First-principles data

amorphous MoO3 with 4.1 OH/nm² (model of the native oxide on Mo), reaction Ru(EtCp)2 → C14H17Ru* + H* (by C-H scission; Ru(EtCp)2 = bis(ethylcyclopentadienyl)ruthenium) at a full inhibitor layer of aniline (bound by aniline + OH* → C6H6N* + H2O; 2.7 per nm²), in-plane cell area 1.46 nm² / rev-vdW-DF2//r2SCAN+rVV10 (remark: not checked against measurements; one patch of a glass that a learned potential made) / reaction energy to the adsorbed products, relative to the separated reactants: -0.26 eV
TiN(111) ending in a complete oxygen layer at the would-be nitrogen sites, with every third O atom bonded to H, reaction O-H* + WCl5 → O-WCl4* + HCl, in-plane cell area 0.93 nm² / r2SCAN+rVV10 (remark: not checked against measurements; other bonds change too) / reaction energy to the adsorbed products, relative to the separated reactants: -0.86 eV / ΔE_r for non-interacting reactants going to non-interacting products: -0.59 eV / E_des of the gaseous product: 0.28 eV
bare Ru(0001) slab, reaction Ru(tmm)(CO)3 → C7H5O3Ru* + H* (by C-H scission; Ru(tmm)(CO)3 = tricarbonyl(trimethylenemethane)ruthenium) at a full inhibitor layer of CF3C2H4SH (bound by CF3C2H4SH → C3H4SF3* + ½ H2; 5.7 per nm²), less one molecule per cell,, in-plane cell area 1.57 nm² / rev-vdW-DF2//r2SCAN+rVV10 (remark: not checked against measurements; the inhibitors move aside, over an unknown barrier; the reference layer relaxed to a lower form) / reaction energy to the adsorbed products, relative to the separated reactants: 1.39 eV
aminated monoclinic HfO2(001), with 3.8 bridging NH2 and 3.8 bridging OH per nm², reaction N-H* + HfCl4 → N-HfCl3* + HCl, 1.06 nm² cell / r2SCAN+rVV10 (remark: not checked against measurements; the slab has a lower form) / reaction energy to the adsorbed products, relative to the separated reactants: -1.43 eV / ΔE_r for non-interacting reactants going to non-interacting products: -0.97 eV / E_des of the gaseous product: 0.46 eV
bare Cu(111) slab, reaction Ir(MeCp)(chd) → C12H14Ir* + H* (by C-H scission; Ir(MeCp)(chd) = (1,3-cyclohexadiene)(methylcyclopentadienyl)iridium), in-plane cell area 0.88 nm² / r2SCAN+rVV10 (remark: not checked against measurements) / reaction energy to the adsorbed products relative to the separated reactants (annealed surface): -0.84 eV
amorphous SiO2 with 4.1 OH per nm², reaction O-H* + MoCl5 → O-MoCl4* + HCl at a full inhibitor layer of (dimethylamino)dimethyl(3,3,3-trifluoropropyl)silane (bound by SiMe2(C2H4CF3)(NMe2) + H* → SiC5H10F3* + C2H7N; 2.1 per nm²), 1.45 nm² cell / optB88-vdW//r2SCAN+rVV10 (remark: not checked against measurements; one patch of a glass that a learned potential made; the slab has a lower form) / reaction energy to the adsorbed products, relative to the separated reactants: 0.37 eV / ΔE_r for non-interacting reactants going to non-interacting products: 0.17 eV
bare W(110) slab, reaction MoCp2H2 → MoH(C5H5)2* + H* (MoCp2H2 = bis(cyclopentadienyl)dihydridomolybdenum) at a full inhibitor layer of butanethiol (bound by BuSH → C4H9S* + ½ H2; 6.1 per nm²), less one molecule per cell,, in-plane cell area 1.48 nm² / rev-vdW-DF2//r2SCAN+rVV10 (remark: not checked against measurements; other bonds change too; the inhibitors move aside, over an unknown barrier; the reference layer relaxed to a lower form) / reaction energy to the adsorbed products, relative to the separated reactants: 0.46 eV
a-Al2O3 (F coverage: 7.2 nm⁻²), reaction F* + Hf(MeCp)2Me(OMe) → OMe* + Hf(MeCp)2MeF (Hf(MeCp)2Me(OMe) = methoxo(methyl)bis(methylcyclopentadienyl)hafnium), in-plane cell area 2.22 nm² / optB88-vdW//r2SCAN+rVV10 (remark: not checked against measurements; one patch of a glass that a learned potential made; the slab has a lower form) / reaction energy to the adsorbed products, relative to the separated reactants: -1.43 eV / ΔE_r for non-interacting reactants going to non-interacting products: -0.06 eV / E_des of the gaseous product: 1.37 eV
bare Mo(110) slab, reaction HfCp2Me2 → Hf(C5H5)2Me* + Me* (HfCp2Me2 = bis(cyclopentadienyl)dimethylhafnium), in-plane cell area 1.12 nm² / RPBE//r2SCAN+rVV10 (remark: not checked against measurements; other bonds change too) / reaction energy to the adsorbed products, relative to the separated reactants: 0.50 eV
AlN(0001), with NH2 on three in four of the top Al atoms and NH3 on the rest, carrying the product of N-H* + Ru(EtCp)(NC4H4) → N-Ru(EtCp)* + pyrrole, reaction Ru(EtCp)* + H2 → RuH* + EtCpH, in-plane cell area 1.00 nm² / optB88-vdW//r2SCAN+rVV10 (remark: not checked against measurements; the polar slab has an unscreened field; the precursor's own reaction is doubtful) / reaction energy to the adsorbed products, relative to the separated reactants: 1.02 eV / ΔE_r for non-interacting reactants going to non-interacting products: 3.24 eV / E_des of the gaseous product: 2.22 eV
β-Si3N4(0001) with 6.0 OH and 6.0 NH per nm², carrying the product of O-H* + Ru(EtCp)(dmpd) → O-Ru(EtCp)* + Hdmpd, reaction Ru(EtCp)* + H2 → RuH* + EtCpH, in-plane cell area 1.50 nm² / HSE06-D3(BJ)//r2SCAN+rVV10 (remark: not checked against measurements; a structure isn't fully relaxed; the reference surface relaxed to a lower form; the slab has a lower form) / ΔE_r for non-interacting reactants going to non-interacting products: 3.40 eV / E_des of the gaseous product: 3.24 eV
Si(100)-(2×1) with two H per dimer, one on each dimer atom, reaction C4H10O3P* + H2 → BuPO3H2 + H* at a full inhibitor layer of butylphosphonic acid (bound by BuPO3H2 + H* → PC4H10O3* + H2; 5.1 per nm²), in-plane cell area 1.18 nm² / rev-vdW-DF2//r2SCAN+rVV10 (remark: r2SCAN+rVV10 missed its lab check on layers' densities and losses) / ΔE_r for non-interacting reactants going to non-interacting products: 1.44 eV